Computed values

Formula; Symmetry; System; Functional; Remark; DOS near EF (about ±0.4 eV) [states/eV per atom]
Ta2TiSi3C6; P3m1, trigonal; +3% equibiaxial strain in (11-20); HSEsol; doubtful: the average over energy may be far from the value at the Fermi level itself, and can even change the other way; 0.245